DFT results

DFT (PBEsol) predicts that perovskite BaZrO$_{3}$ with 1 Zr replaced by Ge in a supercell of 8 formula units (sp. gr. C2/m, zero-stress lattice held fixed, one domain at 0 K, pseudocubic a, b, c from shortest to longest) (remark: not checked against measurements; its symmetry isn't settled) has a permittivity between fields of ±1 MV/cm (along c) of 54.8, a polarization induced by 1 MV/cm (along c) of 4.76 μC/cm² and an energy density stored at 1 MV/cm (along c) of 2.36 J/cm³.
r²SCAN+rVV10 with PBEsol's Born charges and ε∞ gives Ga/Ta-substituted CaTiO$_{3}$ in the perovskite structure (1 Ti-site Ga and 1 Ti-site Ta per 8 f.u.) (minimum-energy configuration among those sampled, fully optimized, P1 symmetry, a ≤ b ≤ c in pseudocubic notation, monodomain, clamped-cell response at 0 K) (remark: this method missed its lab check; the cell is polar, so this may be a frozen ferroelectric's response; r2SCAN+rVV10 overestimates undoped CaTiO3's permittivity) a permittivity between fields of ±1 MV/cm (along b) of 149, a polarization induced by 1 MV/cm (along b, in the stiffer sense) of 11.61 μC/cm², an energy density stored at 1 MV/cm (along b, in the stiffer sense) of 4.40 J/cm³, a polarization induced by 1 MV/cm (along b, in the softer sense) of 14.54 μC/cm² and an energy density stored at 1 MV/cm (along b, in the softer sense) of 4.81 J/cm³.
DFT (PBEsol) predicts that rutile TiO$_{2}$ codoped with 1 W_Ti and 2 N_O per 16 f.u. (lowest-energy supercell configuration found, free of stress, orthorhombic Fmm2, undistorted rutile cell axes a ≤ b, single domain at 0 K, clamped cell) (remark: the same calculation in r2SCAN+rVV10 missed its lab check; the cell is polar, so this may be a frozen ferroelectric's response; undoped rutile TiO2 comes out much too soft) has a permittivity between fields of ±1 MV/cm (along b) of 232, a polarization induced by 1 MV/cm (along b) of 20.48 μC/cm² and an energy density stored at 1 MV/cm (along b) of 8.97 J/cm³.
DFT-LDA gives KNbO$_{3}$ in its perovskite form ((110) film, ε$_{biax}$ = +2%, Cm, pseudocubic axes ordered a ≤ b, single domain, T = 0 K, constant strain) (remark: the same calculation in r2SCAN+rVV10 missed its lab check; functionals give different space groups; seems to include a switch that may be irreversible; the cell is polar, so this may be a frozen ferroelectric's response; one mode may be slightly unstable) a permittivity between fields of ±1 MV/cm (normal to the film) of 307, a polarization induced by 1 MV/cm (normal to the film, in the stiffer sense) of 26.55 μC/cm² and an energy density stored at 1 MV/cm (normal to the film, in the stiffer sense) of 4.79 J/cm³.
DFT (PBEsol) gives In/Ta-substituted BaTiO$_{3}$ in the perovskite structure (1 Ti-site In and 1 Ti-site Ta per 8 f.u.) (T = 0 K, single domain, strain fixed at the zero-stress geometry, most favorable configuration found, SG Cm, pseudocubic a ≤ b ≤ c) (remark: the same calculation in r2SCAN+rVV10 missed its lab check; seems to include a switch that may be irreversible; the cell is polar, so this may be a frozen ferroelectric's response) a permittivity between fields of ±1 MV/cm (along b) of 125, a polarization induced by 1 MV/cm (along b, in the stiffer sense) of 4.76 μC/cm², an energy density stored at 1 MV/cm (along b, in the stiffer sense) of 2.24 J/cm³, a polarization induced by 1 MV/cm (along b, in the softer sense) of 17.16 μC/cm² and an energy density stored at 1 MV/cm (along b, in the softer sense) of 5.85 J/cm³.
r²SCAN+rVV10 with PBEsol's Born charges and ε∞ predicts that NaCl-type MgO supercell (16 f.u.) with 2 Al substituting for Mg and 1 Mg vacancy (most stable configuration found, fully relaxed (zero stress), space group I4/mmm, a ≤ b ≤ c in pseudocubic setting, single domain, clamped, 0 K) (remark: not checked against measurements; r2SCAN+rVV10 misses the rise in permittivity seen in real (Be,Mg)O films) has a permittivity between fields of ±1 MV/cm (along a) of 22.8, a polarization induced by 1 MV/cm (along a) of 1.93 μC/cm² and an energy density stored at 1 MV/cm (along a) of 0.93 J/cm³.
DFT-LDA predicts that (Bi + Ta)-doped rutile TiO$_{2}$ (16-f.u. cell, Ti sites substituted with 1 Bi and 1 Ta) (configuration: lowest energy found, geometry: stress-free, space group: C2, axes: ideal rutile with a ≤ b, single domain, 0 K, fixed strain) (remark: the same calculation in r2SCAN+rVV10 missed its lab check; the rutile cell can't hold a distortion that may lower it; functionals disagree on how polar it is; the cell is polar, so this may be a frozen ferroelectric's response; undoped rutile TiO2 comes out much too soft) has a permittivity between fields of ±1 MV/cm (along c) of 291, a polarization induced by 1 MV/cm (along c) of 25.68 μC/cm² and an energy density stored at 1 MV/cm (along c) of 9.40 J/cm³.